Task: estimate the r2SCAN result for Fe2Sb (P4/nmm).
Answer: cell volume per atom 16.3 Å³/atom

Q: What does PBEsol+D3(BJ) give for BTeF (Amm2, no. 38) (remark: doubtful: it relaxed to a cell whose proportions differ from the given one's by over 8%)?
A: The frequency of the lowest Γ-point optical mode (negative values denote imaginary frequencies) is 65.56 cm-1.

Task: estimate the PBEsol result for In2Ti2O7 (C2/m) (-3% biaxial strain in the (001) plane).
Answer: cell volume per atom 13.3 Å³/atom

Measurements on TiB2 (phase not stated) find a band gap of 0 eV (a metal, no gap).
Task: estimate the PBEsol+DMFT result for titanium diboride (I4_1/amd, no. 141).
Answer: calculated energy gap 0.00 eV